B4AsP3 (space group P-43m, no. 215) was studied in PBEsol, where its Vickers hardness predicted by an empirical model equals 23.08 GPa, its polycrystalline longitudinal elastic wave velocity vl equals 10.03 km/s, its speed of sound (shear waves, polycrystal) equals 6.482 km/s and its Debye characteristic temperature from elastic data equals 923.9 K.